First-principles data

Crystal  Space group  Theory  Remark  Bulk modulus [GPa]
InGaSSe  Pmn21  r2SCAN  doubtful: it relaxed to a cell whose proportions differ from the given one's by over 8%  24
NiScSn  F-43m, no. 216  rev-vdW-DF2  -  100
AlLa2Ni2  Immm, no. 71  SevenNet-l3i5 (machine-learned potential)  -  72
BaBiI6K  P312, no. 149  WC  -  9
As4MgSi2Zn  Pc, no. 7  PBEsol  -  68
CuHfNiPd  Pmmm, no. 47  PBEsol  -  181
InSbSe4  C2/m, no. 12  optB88-vdW  -  43
Cu2GeSe3  P31m, no. 157  PET-OMat-S (machine-learned potential)  -  58
AgHfMoTi  P4mm, no. 99  PBEsol  -  144
Bi2Mg4O  I4/mmm, no. 139  HSE06  -  60
Ni3Ti5  P4/mmm, no. 123  EAM (force field)  -  119
MoSnO2  C2/m  rVV10  -  94
Bi2CaO6  P-31m, no. 162  BLYP+D3(BJ)  doubtful: it relaxed to a cell whose proportions differ from the given one's by over 8%  82
AlRh  P4/mmm, no. 123  r2SCAN  -  216
Si5Sn3  R3m, no. 160  PBEsol  -  62
PbMgSnS3  P3m1  PBEsol  -  65
CoGa2Y  Cmcm, no. 63  MACE-MPA-0 (machine-learned potential)  -  86
La3CoAl3Si2  P-62m  PET-OMat-S (machine-learned potential)  -  75
SeV  P-6m2, no. 187  r2SCAN  -  144
AgGaY  P63/mmc, no. 194  PET-OMAD-S (machine-learned potential)  -  76
AuCa3Ru2  P4/mmm, no. 123  PBEsol  -  47
OSiTi2  R3m, no. 160  MACE-MPA-0 (machine-learned potential)  doubtful: it relaxed to a cell whose proportions differ from the given one's by over 8%  181
InRe  P6/mmm, no. 191  SevenNet-0 (machine-learned potential)  -  135
Rh2TaZn  P4/mmm, no. 123  HISS  -  189